First-principles data

Formula & Functional & Remark & Distance to the nearest F atom (at its lowest site) [Å] & Height above the clean surface's outermost atom (at its lowest site) [Å] & Magnitude of its Hirshfeld spin moment (at its lowest site) [μB] \\
\hline
a single Ge adatom on Si(111), with one F on each top Si atom & r2SCAN+rVV10 & a lower site may have been missed; the adatom is metastable, as it's lower once it enters or rearranges the surface; an idealized termination & 2.36 & 0.65 & 1.15 \\